Simulation summary

HSE06 gives orthorhombic Nd$_7$VO$_4$Se$_8$ (space group Pbam) (remark: 4f levels left out) a theoretical direct band gap of 2.31 eV.

HSE06 predicts that orthorhombic Sr$_2$BeS$_3$ (space group Pnma) has a theoretical direct band gap of 3.29 eV, a theoretical SOC-corrected band gap of 3.26 eV, a mass per unit volume of 3.50 g/cm3 and an energy relative to competing phases of 80 meV/atom.

HSE06 predicts that BaGeNa<sub>2</sub>Te<sub>4</sub> (space group I-42m, no. 121) has a theoretical direct band gap of 1.27 eV and a theoretical SOC-corrected band gap of 1.21 eV.

HSE06 predicts that Ge3SbN3S3 (space group P63) has a theoretical direct band gap of 3.68 eV and a theoretical SOC-corrected band gap of 3.26 eV.